Formula & Space group & System & Method & Remark & Result \\
\hline
Cd₃ZnS₃Se & R3m, rhombohedral & under biaxial strain of +2.4% in the (101̄0) plane, other dimensions fixed & Stillinger-Weber (force field) & - & E_strain 13.17 meV atom⁻¹; average of the two in-plane principal stresses (tension taken as positive) 3.485 GPa \\
HfMoN₂ & P3̄m1, trigonal & -1.5% isotropic strain within the (0001) plane & DFT (PBE) & - & E_strain 9.073 meV atom⁻¹; average of the two in-plane principal stresses (tension taken as positive) -8.570 GPa \\
SrCaZrTiO₆ & P4₂/m, tetragonal & - & DFT (PBE) & - & atomic volume 12.8 Å^3/atom \\
SnPb₂SeTe₂ & P3̄m1, trigonal & - & DFT (PBEsol) & - & atomic volume 30.8 Å^3/atom \\
TaSbO₅ & I4mm, tetragonal & - & LDA+U & - & atomic volume 18.3 Å^3/atom \\
GeBiGaTe₄ & R3m, rhombohedral & +2% isotropic strain within the (0001) plane & rev-vdW-DF2 & - & E_strain 4.074 meV atom⁻¹; average of the two in-plane principal stresses (tension taken as positive) 1.114 GPa \\
W₂Se₃S & - & atomically thin sheet & DFT (PBE) & - & m_e* 0.36 m_e \\
HfTiZr2O8 & I-42m & +0.75% biaxial strain in the (110) plane & revTPSS & - & computed band gap 3.52 eV \\
MgHg4S5 & I-4 & -3% uniaxial strain along [110] & RPBE+D3 & - & computed lowest direct band-gap energy E_dir 0.297 eV \\
NiZnSSe & Cm, monoclinic & - & DFT (PBEsol) & - & net magnetic moment μ 0.00 μ_B/atom \\
Zn₂HfGeO₆ & R3, rhombohedral & - & SevenNet-l3i5 (machine-learned potential) & without LO-TO splitting & top zone-centre optical mode 709 cm⁻¹ \\
Fe₂CoAg & Pmmm, orthorhombic & - & EAM (force field) & - & G_H 39.90 GPa; Young's modulus (Voigt–Reuss–Hill average) 108.2 GPa; Poisson's ratio from the Hill-averaged bulk and shear moduli 0.356; polycrystalline longitudinal elastic wave velocity v_l 4.518 km/s; isotropic aggregate V_S 2.136 km/s; elastic Debye temperature θ_D 302.6 K \\